We ran r2SCAN+rVV10 on a (120)-oriented intermetallic Zr₂Ga₃ surface (Fdd2) and found that its work function is 4.40 eV.

We ran r2SCAN, from the optical spectrum on intermetallic Hf₂Ga (I4/mcm) and found that its plasma energy of the free electrons is 4.19 eV.

When CaAuO₂ (calcium gold oxide) (C2/m) is calculated with an optimally tuned hybrid (PBE-based), the tuned share of exact exchange at short range is 32.0 % and the spread of the Wannier function that it's tuned on is 2.13 Å².

When Ba₃Pt₂Zn₂As₄ (barium platinum zinc arsenide) (C2/m) is calculated with Meep, on r2SCAN, the wire-grid extinction ratio at 365 nm is 25.5 dB and the wire-grid transmittance at 365 nm is 66 %.

We ran GGA-PBEsol on intermetallic Hf₃Ga₂ (P4/mbm) and found that its volume is 18.7 Å³ per atom.

When Mg2Ge3O8 (C2/m) is calculated with AMSET without the carriers' screening of phonons (r2SCAN's bands fitted to HSE06's, with spin-orbit coupling), the share of polar phonons in the pure crystal's scattering of electrons at 900 K is 97 %, the ratio of the best axis's peak power factor with electrons at 900 K by AMSET to the worst axis's at that doping is 1.5, the peak power factor with electrons at 900 K by AMSET along the best axis is 2.6 μW/(cm K²), the conductivity with 10¹⁹ electrons per cm³ at 900 K by AMSET is 18 S/cm and the mobility with 10¹⁹ electrons per cm³ at 900 K by AMSET is 11 cm²/(V s).

We ran strained cells' stresses (r2SCAN) on SrZnB2O5 (C2) and found that its longitudinal modulus, as AMSET was given it is 110 GPa.

We ran r²SCAN on Nb₇B₄C₄ (Immm) and found that its phonon-limited resistivity at 300 K along the best direction in r2SCAN is 20.82 μΩ cm.

When Ho3GaO6 (Cmc21) is calculated with r²SCAN, the lattice thermal conductivity along a at 300 K by the Boltzmann equation in r2SCAN is 5.55 W/(m K), the lattice thermal conductivity along b at 300 K by the Boltzmann equation in r2SCAN is 4.81 W/(m K), the lattice thermal conductivity along c at 300 K by the Boltzmann equation in r2SCAN is 7.51 W/(m K), the free path beyond which half of the heat is carried at 300 K by the Boltzmann equation in r2SCAN is 67.2 nm, the mean lattice thermal conductivity with one isotope of each element at 300 K by the Boltzmann equation in r2SCAN is 5.96 W/(m K) and the share of the heat-carrying phonons' scattering that is by four-phonon collisions at 300 K by the Boltzmann equation in r2SCAN is 6.0 %.

When a (121)-oriented intermetallic YVFe₁₁ surface (Imm2) is calculated with r²SCAN, the surface energy is 2.23 J/m².

We ran r2SCAN+U on NaSrVF₆ (sodium strontium vanadium fluoride) (P2₁2₁2₁) and found that its shear modulus is 15 GPa and its Young's modulus is 40 GPa.

We ran r2SCAN0, of the electrons alone, at long wavelengths on SrP2O6 (P21/c) and found that its birefringence is 0.019 and its refractive index is 1.542. When SrP2O6 (amorphous) is measured, the refractive index is 1.5591 (at 546.06 nm, melt-quenched glass).

We ran r2SCAN+rVV10, from the optical spectrum on beta1-trinickel silicide and found that its plasma energy of the free electrons is 2.00 eV.

We ran Boltzmann equation in r2SCAN+rVV10 on Y3InTe2 (C2/m) (temperature: 300) (remark: without scattering by electrons; metallic, and in good metals electrons carry most of the heat; the lattice part leaves out scattering by electrons, so may be too high) and found that its mean lattice thermal conductivity in r2SCAN with dispersion forces at 300 K is 11.4 W/(m K), its lattice thermal conductivity in its worst direction at 300 K by the Boltzmann equation in r2SCAN is 9.93 W/(m K) and its ratio of the best direction's lattice thermal conductivity to the worst's at 300 K by the Boltzmann equation in r2SCAN is 1.27.

We ran Boltzmann equation in r2SCAN on Mn₃CrSe₆ (manganese chromium selenide) (R-3) (temperature: 300) (remark: without scattering by electrons or spins; metallic, and in good metals electrons carry most of the heat; the lattice part leaves out scattering by electrons, so may be too high) and found that its mean lattice thermal conductivity at 300 K by the Boltzmann equation in r2SCAN is 2.11 W/(m K), its lattice thermal conductivity in its worst direction at 300 K by the Boltzmann equation in r2SCAN is 1.19 W/(m K) and its ratio of the best direction's lattice thermal conductivity to the worst's at 300 K by the Boltzmann equation in r2SCAN is 2.16.

We ran r²SCAN on Sr₃TiTa₄O₁₅ (strontium titanium tantalum oxide) (Pc) and found that its shear modulus is 84 GPa and its Young's modulus is 212 GPa.

We ran r2SCAN+rVV10 on MgZn₂S₃ (magnesium zinc sulfide) (Imm2) and found that its density is 3.41 g/cm³, its energy above competing phases is 31 meV/atom and its cohesive energy is 3.59 eV/atom.

We ran r²SCAN on Y₄InN₃ (yttrium indium nitride) (Cmcm) and found that its bulk modulus is 117 GPa.

When W₂NiB₂ (tungsten nickel boride) (Immm) is calculated with r²SCAN, the volume is 10.2 Å³ per atom.

When GaGeO₃ (P-31m) is calculated with Boltzmann equation in r2SCAN, the share of the lattice thermal conductivity that is tunnelling between modes at 300 K by the Boltzmann equation in r2SCAN is 1.58 %, the ratio of the best direction's lattice thermal conductivity to the worst's at 300 K by the Boltzmann equation in r2SCAN is 1.50, the lattice thermal conductivity in its worst direction at 300 K by the Boltzmann equation in r2SCAN is 20.05 W/(m K), the mean width of the phonons, as a share of their frequency, at 300 K by the Boltzmann equation in r2SCAN is 1.28 %, the mean lattice thermal conductivity at 300 K by the Boltzmann equation in r2SCAN is 26.69 W/(m K) and the mean lattice thermal conductivity in r2SCAN at 300 K in grains of 20 nm is 5.06 W/(m K).

When Cu3TaTe4 (P-43m) is calculated with Boltzmann equation in r2SCAN, the share of the lattice thermal conductivity that is tunnelling between modes at 300 K by the Boltzmann equation in r2SCAN is 0.99 %, the ratio of the best direction's lattice thermal conductivity to the worst's at 300 K by the Boltzmann equation in r2SCAN is 1.00, the lattice thermal conductivity in its worst direction at 300 K by the Boltzmann equation in r2SCAN is 4.38 W/(m K), the mean width of the phonons, as a share of their frequency, at 300 K by the Boltzmann equation in r2SCAN is 1.30 %, the mean lattice thermal conductivity at 300 K by the Boltzmann equation in r2SCAN is 4.38 W/(m K) and the mean lattice thermal conductivity in r2SCAN at 300 K in grains of 20 nm is 1.2 W/(m K).

When Cu₂MgIn₂S₅ (copper magnesium indium sulfide) (Cm) is calculated with MPB, on r2SCAN with the gap of HSE06, the least pitch of two waveguides at 1310 nm is 1304 nm.

When Y₃ScO₆ (yttrium scandium oxide) (Ia-3) is calculated with HSE, the magnetic moment is 0.00 μB per atom.

We ran r2SCAN+U on Ni5(SO3)4Br2 (P-1) and found that its volume is 13.8 Å³ per atom.